Tetrakis(dimethylamido)hafnium adsorbed on a full inhibitor layer of butylphosphonic acid (bound by BuPO3H2 + OH* → PC4H10O3* + H2O; 3.4 per nm²) on amorphous SiO2 with 4.1 OH per nm² (1.45 nm² cell) was studied in transition-state theory on ωB97M-V//r2SCAN+rVV10 (remark: not checked against measurements; one patch of a glass that a learned potential made; the slab has a lower form; with estimated vibrations), where its log10 of the rate constant for non-dissociative desorption in s⁻¹ at 150 °C equals 11.1 and its log10 of the rate constant for non-dissociative desorption in s⁻¹ at 250 °C equals 12.6.
Tricarbonyl(trimethylenemethane)ruthenium adsorbed on a full inhibitor layer of 1,2,4-triazole (bound by triazole → C2H3N3*; 3.8 per nm²) on clean (0001) facet of Ru (1.57 nm² cell) was studied in transition-state theory on rev-vdW-DF2//r2SCAN+rVV10 (remark: not checked against measurements; the adsorbed precursor has a lower state, perhaps behind a barrier; with estimated vibrations), where its log10 of the rate constant for non-dissociative desorption in s⁻¹ at 150 °C equals 12.1.